Simulation summary

PET-OMat-S (machine-learned potential) predicts that BaYSb (P4/nmm) has a shear modulus (Hill average) of 15.51 GPa, a Young's modulus (Hill average) of 39.72 GPa, an elastic constant C11 of 59.58 GPa, an elastic constant C12 of 26.77 GPa, an elastic constant C13 of 16.55 GPa and an elastic constant C33 of 40.46 GPa.
PET-MAD-S 1.6 (machine-learned potential) predicts that RbKSeS (P3m1) has a shear modulus (Hill average) of 10.72 GPa, a Young's modulus (Hill average) of 26.69 GPa, an elastic constant C11 of 35.48 GPa, an elastic constant C12 of 17.20 GPa, an elastic constant C13 of 6.48 GPa and an elastic constant C33 of 29.29 GPa.
DFT (PBEsol) predicts that Cs$_{2}$TiBr$_{4}$Cl$_{2}$ (I4/mmm) has a shear modulus (Hill average) of 6.11 GPa, a Young's modulus (Hill average) of 15.51 GPa, an elastic constant C11 of 19.85 GPa, an elastic constant C12 of 4.97 GPa and an elastic constant C13 of 8.35 GPa.
DFT (PBEsol) gives Sr$_{3}$NBi (Pm-3m) a shear modulus (Hill average) of 39.89 GPa, a Young's modulus (Hill average) of 93.64 GPa, an elastic constant C11 of 104.2 GPa, an elastic constant C12 of 19.69 GPa, an elastic constant C44 of 38.39 GPa and a Poisson's ratio (Hill average) of 0.174.
PET-OMat-S (machine-learned potential) predicts that Mg$_{4}$Rh$_{3}$Cu (R-3m) has a shear modulus (Hill average) of 53.05 GPa, a Young's modulus (Hill average) of 136.0 GPa, an elastic constant C11 of 186.3 GPa, an elastic constant C12 of 69.74 GPa, an elastic constant C13 of 54.15 GPa and an elastic constant C33 of 206.0 GPa.
PET-OMAD-S (machine-learned potential) predicts that K$_{4}$Pt$_{2}$S$_{2}$TeSe (Cm) has a shear modulus (Hill average) of 14.35 GPa, a Young's modulus (Hill average) of 37.19 GPa, a Poisson's ratio (Hill average) of 0.296, a longitudinal speed of sound in a polycrystal of 3.104 km/s, a transverse speed of sound in a polycrystal of 1.671 km/s and an elastic Debye temperature of 186.5 K.
GFN1-xTB (tight binding) predicts that Ga2AlBAs4 (I-42m) has a shear modulus (Hill average) of 38.79 GPa, a Young's modulus (Hill average) of 99.23 GPa, an elastic constant C11 of 113.0 GPa, an elastic constant C12 of 54.73 GPa, an elastic constant C13 of 57.66 GPa and an elastic constant C33 of 107.7 GPa.
PET-OMat-S (machine-learned potential) predicts that Au$_{5}$SiP (P4/mmm) has a shear modulus (Hill average) of 11.58 GPa, a Young's modulus (Hill average) of 33.61 GPa, an elastic constant C11 of 140.8 GPa, an elastic constant C12 of 93.87 GPa, an elastic constant C13 of 109.3 GPa and an elastic constant C33 of 126.0 GPa.
PET-MAD-S 1.6 (machine-learned potential) predicts that HfVSn (I4/mmm) has a shear modulus (Hill average) of 43.13 GPa, a Young's modulus (Hill average) of 115.5 GPa, an elastic constant C11 of 124.2 GPa, an elastic constant C12 of 105.3 GPa, an elastic constant C13 of 111.5 GPa and an elastic constant C33 of 208.5 GPa.
PET-OMat-S (machine-learned potential) gives GaAl$_{3}$P$_{3}$Sb (Cm) a shear modulus (Hill average) of 38.83 GPa, a Young's modulus (Hill average) of 97.71 GPa, a Poisson's ratio (Hill average) of 0.258, a Vickers hardness (empirical estimate) of 5.863 GPa, a longitudinal speed of sound in a polycrystal of 6.016 km/s and a transverse speed of sound in a polycrystal of 3.434 km/s.
MACE-MPA-0 (machine-learned potential) gives Ca$_{4}$Sn$_{2}$SeO$_{7}$ (Pm) a shear modulus (Hill average) of 36.27 GPa, a Young's modulus (Hill average) of 95.81 GPa, a Poisson's ratio (Hill average) of 0.321, a longitudinal speed of sound in a polycrystal of 5.459 km/s, a transverse speed of sound in a polycrystal of 2.804 km/s and an elastic Debye temperature of 378.0 K.
DFT (PBEsol) predicts that SrZrF$_{6}$ (Fm-3m) has a shear modulus (Hill average) of 18.98 GPa, a Young's modulus (Hill average) of 50.65 GPa, an elastic constant C11 of 134.7 GPa, an elastic constant C12 of 9.16 GPa and an elastic constant C44 of 5.93 GPa.
PET-OMat-S (machine-learned potential) gives Pb5SSe2Te2 (R-3m) a shear modulus (Hill average) of 20.19 GPa, a Young's modulus (Hill average) of 52.32 GPa, an elastic constant C11 of 68.69 GPa, an elastic constant C12 of 25.11 GPa, an elastic constant C13 of 34.90 GPa and an elastic constant C33 of 57.17 GPa.
MACE-MPA-0 (machine-learned potential) predicts that CuAl$_{3}$Ga$_{2}$O$_{8}$ (Imm2) has a shear modulus (Hill average) of 81.90 GPa, a Young's modulus (Hill average) of 214.7 GPa, a highest zone-centre vibration of the computed cell of 710.2 cm⁻¹, an energy of mixing from CuGa5O8 and CuAl5O8 in the F-43m structure of 25.43 meV/atom, a Poisson's ratio (Hill average) of 0.310 and a longitudinal speed of sound in a polycrystal of 7.820 km/s.
DFT (PBEsol) gives MgZnPbSnSe$_{4}$ (P2/m) a shear modulus (Hill average) of 26.94 GPa, a Young's modulus (Hill average) of 70.65 GPa, a Poisson's ratio (Hill average) of 0.311, a longitudinal speed of sound in a polycrystal of 3.882 km/s, a transverse speed of sound in a polycrystal of 2.033 km/s and an elastic Debye temperature of 237.1 K.
PET-OMat-S (machine-learned potential) predicts that Nb$_{2}$AlSiGe (Imm2) has a shear modulus (Hill average) of 83.08 GPa, a Young's modulus (Hill average) of 209.7 GPa, a Poisson's ratio (Hill average) of 0.262, a longitudinal speed of sound in a polycrystal of 6.340 km/s, a transverse speed of sound in a polycrystal of 3.601 km/s and an elastic Debye temperature of 470.6 K.
LDA+SOC gives KRbNaInF$_{6}$ (F-43m) a shear modulus (Hill average) of 26.96 GPa, a Young's modulus (Hill average) of 69.20 GPa, a highest zone-centre vibration of the computed cell of 541.9 cm⁻¹, a Poisson's ratio (Hill average) of 0.283, a longitudinal speed of sound in a polycrystal of 4.609 km/s and a transverse speed of sound in a polycrystal of 2.534 km/s.
PET-OMat-S (machine-learned potential) gives Sn$_{4}$AsI$_{3}$Br$_{2}$ (C2/m) a shear modulus (Hill average) of 9.41 GPa, a Young's modulus (Hill average) of 23.09 GPa, a highest zone-centre vibration of the computed cell of 154.6 cm⁻¹, an energy of mixing from Sn4AsI5 and Sn4AsBr5 in the C2/m structure of 0.585 meV/atom, a Poisson's ratio (Hill average) of 0.227 and a longitudinal speed of sound in a polycrystal of 2.361 km/s.
PET-MAD-S 1.6+D3(BJ) (machine-learned potential) predicts that VNIF$_{3}$ (P-1) has a shear modulus (Hill average) of 11.55 GPa, a Young's modulus (Hill average) of 29.11 GPa and a Poisson's ratio (Hill average) of 0.260.
DFT (PBEsol) predicts that Li$_{2}$CdCl$_{2}$Br$_{2}$ (Cmmm) has a shear modulus (Hill average) of 11.29 GPa, a Young's modulus (Hill average) of 29.42 GPa, a Poisson's ratio (Hill average) of 0.303, a longitudinal speed of sound in a polycrystal of 3.217 km/s and a transverse speed of sound in a polycrystal of 1.712 km/s.
DFT (PBEsol) gives Cs$_{4}$Cu$_{4}$TeSe$_{3}$ (Cm) a shear modulus (Hill average) of 5.80 GPa, a Young's modulus (Hill average) of 15.42 GPa, a highest zone-centre vibration of the computed cell of 331.1 cm⁻¹, an energy of mixing from CsCuSe and CsCuTe in the Cmcm structure of 4.016 meV/atom, a Poisson's ratio (Hill average) of 0.330 and a longitudinal speed of sound in a polycrystal of 2.294 km/s.
PET-OMat-S (machine-learned potential) gives CuPt$_{2}$NiAl$_{4}$ (Cmmm) (remark: doubtful: it relaxed to a cell whose proportions differ from the given one's by over 8%) a shear modulus (Hill average) of 33.36 GPa, a Young's modulus (Hill average) of 93.11 GPa, a Poisson's ratio (Hill average) of 0.396, a longitudinal speed of sound in a polycrystal of 4.540 km/s, a transverse speed of sound in a polycrystal of 1.887 km/s and an elastic Debye temperature of 265.3 K.
HSE06 hybrid DFT predicts that K$_{2}$Na$_{2}$MgZn$_{3}$P$_{4}$ (Fmm2) has a shear modulus (Hill average) of 20.62 GPa, a Young's modulus (Hill average) of 50.39 GPa, a highest zone-centre vibration of the computed cell of 339.2 cm⁻¹, an energy of mixing from KNaMg2P2 and KNaZn2P2 in the P4mm structure of -0.701 meV/atom, a Poisson's ratio (Hill average) of 0.222 and a longitudinal speed of sound in a polycrystal of 4.415 km/s.
MACE-MPA-0 (machine-learned potential) gives Hf$_{2}$GePtS$_{8}$ (C2/m) a shear modulus (Hill average) of 24.36 GPa, a Young's modulus (Hill average) of 62.67 GPa, a Poisson's ratio (Hill average) of 0.287, a longitudinal speed of sound in a polycrystal of 3.823 km/s, a transverse speed of sound in a polycrystal of 2.091 km/s and an elastic Debye temperature of 248.2 K.